{"formula": "aqueous scission of the silicon–oxygen bond in Si(OH)F2-OSiH3 (a molecular model for SiO2) by H3PO4 in the presence of H3O⁺", "case": "explicit solvation by 3 extra waters, 1 molar etchant in preassociated form, associative channel", "xc": "ωB97M-V/C-PCM//B3LYP-D4", "remark": "this method missed its lab check; the change with temperature is unreliable", "log10 k (Eyring, per bond, k in s⁻¹, 80 °C, 1 M preassociated etchant)": 0.9, "log10 k (Eyring, per bond, k in s⁻¹, 160 °C, 1 M preassociated etchant)": 1.2}
{"formula": "Ge-H bond cleavage in GeH(SiH3)(OH)-H (SiGe cluster model) by aqueous OH⁻", "case": "3 extra explicit H2O, [etchant] = 1 M, associative pathway", "xc": "r2SCAN-D4/SMD//B3LYP-D4", "remark": "this method missed its lab check; the change with temperature is unreliable; rough, as its top isn't a saddle; ωB97M-V's barriers for Ge and SiGe are far above those from measured etch rates", "log10 of the reaction rate per bond in 1/s from the Eyring equation at 80 °C with 1 M etchant": -2.6}
{"formula": "aqueous cleavage of the Al-O bond of [Al(H2O)5-OH2]³⁺ by water", "case": "water exchange in pure water, 3 additional explicit water molecules", "xc": "LC-ωPBE-D3(BJ)/SMD//B3LYP-D4", "remark": "this method missed its lab check; the change with temperature is unreliable; continuum solvation is poor at so high a charge; ωB97M-V's barriers on metals are below measured ones", "lg(k/s⁻¹) per bond from Eyring theory in pure H2O at 80 °C": 4.4, "lg(k/s⁻¹) per bond from Eyring theory in pure H2O at 160 °C": 6.1}
{"formula": "HCl-mediated In–N bond scission in the InN model cluster In(OH)2(H2O)-NH2 in water", "case": "3 more waters included explicitly, 1 mol dm⁻³ etchant with its components already associated, metal first takes up the new ligand", "xc": "r2SCAN-D4/SMD//B3LYP-D4", "remark": "this method missed its lab check; the change with temperature is unreliable; the metal has fewer neighbors than in many solids, so may react far more easily than its film; the metal may hold too few waters; ωB97M-V's barriers on metals are below measured ones", "log10 k (Eyring, per bond, k in s⁻¹, 80 °C, 1 M preassociated etchant)": 5.8}
{"formula": "HF2⁻-mediated Si–Ge bond scission in the SiGe model cluster SiHF2-GeH3 in water", "case": "3 extra explicit H2O, [etchant] = 1 M, associative pathway", "xc": "ωB97M-V/C-PCM//B3LYP-D4", "remark": "this method missed its lab check; the change with temperature is unreliable; ωB97M-V's barriers for Ge and SiGe are far above those from measured etch rates", "log10 of the reaction rate per bond in 1/s from the Eyring equation at 80 °C with 1 M etchant": 5.4}
{"formula": "Si(OSiH3)(OH)2–OSiH3 + H2O (aqueous Si–O cleavage assisted by H2SO4, SiO2 cluster model)", "case": "explicit solvation by 3 extra waters, 1 molar etchant in preassociated form, associative channel", "xc": "LC-ωPBE-D3(BJ)/SMD//B3LYP-D4", "remark": "this method missed its lab check; the change with temperature is unreliable", "log10 k (Eyring, per bond, k in s⁻¹, 80 °C, 1 M preassociated etchant)": 0.5, "log10 k (Eyring, per bond, k in s⁻¹, 160 °C, 1 M preassociated etchant)": 0.9}
{"formula": "reaction of H3O⁺(aq) with the TiO2 model cluster Ti(OH)3-OTi(OH)3 that hydrolyzes the Ti–O bond", "case": "microsolvated by 3 additional H2O, c(etchant) = 1 mol/L, bond hydrolysis", "xc": "PBE0-D3(BJ)/SMD//B3LYP-D4", "remark": "this method missed its lab check; the change with temperature is unreliable; the metal has fewer neighbors than in many solids, so may react far more easily than its film; the metal may hold too few waters; ωB97M-V's barriers on metals are below measured ones; forms with a further bridge, which can be much lower, were left out", "log10 of the reaction rate per bond in 1/s from the Eyring equation at 80 °C with 1 M etchant": 4.2, "log10 of the reaction rate per bond in 1/s from the Eyring equation at 160 °C with 1 M etchant": 3.6}
{"formula": "aqueous cleavage of the Si-C bond of Si(OH)3-C2H5 (a cluster model of a low-k film, as made or after a plasma) by OH⁻", "case": "3 extra explicit H2O, [etchant] = 1 M, associative pathway", "xc": "DLPNO-CCSD(T)/CBS//B3LYP-D4 plus ωB97M-V/SMD solvation", "remark": "this method missed its lab check; the change with temperature is unreliable", "log10 of the reaction rate per bond in 1/s from the Eyring equation at 80 °C with 1 M etchant": -9.2}